## cubic perovskite calcium titanate, +2% biaxial strain in the (001) plane
PBE results
theoretical density: 3.756 g/cc
mean NN distance: 2.110 Å
shortest bond length from O to its first coordination sphere: 1.919 Å
distance from oxygen to the furthest atom in its first coordination sphere: 1.979 Å
out-of-plane strain normal to (001): -1.078 %
experiment: unstrained CaTiO3 (Pnma): density 4.05 g/cm³